DFT results

cubic AsB (F-43m, No. 216), neutral Li_i center, B-rich limit, 54-atom supercell; r2SCAN (remark: doubtful); formation enthalpy: 1.65 eV
Al3AsSb2 (P-4m2, No. 115), neutral H_i center, 24-atom supercell, referenced to the pure elements; MACE-MPA-0 (machine-learned potential); formation enthalpy: 1.05 eV
Cu3Au-type NiPt3, neutral V_Ni center, Pt-rich limit, 32-atom supercell; r2SCAN (remark: doubtful: it includes the strain energy of another functional's geometry); formation enthalpy: 0.57 eV
Cr3Si (Pm-3n, No. 223), neutral V_Si center, Si-rich limit, 32-atom supercell; PBE; formation enthalpy: 3.88 eV
zinc-blende GaP (F-43m), neutral H interstitial, 32-atom cell, Ga-rich; SevenNet-l3i5 (machine-learned potential); formation enthalpy: 0.69 eV
CdHgSSe (Pmm2, No. 25), neutral Se_Hg center, 32-atom supercell, referenced to the pure elements; PBE+D4 (remark: doubtful: it includes the strain energy of another functional's geometry); formation enthalpy: 1.70 eV
Li4Mg3Cd (R-3m), neutral Mg vacancy (8-fold site), 32-atom cell, from the pure elements; LDA; formation enthalpy: 0.75 eV
BPS4 (I222), neutral B vacancy, under +2.4% of biaxial strain in the (001) plane, 36-atom cell, from the pure elements; rev-vdW-DF2; formation enthalpy: 3.70 eV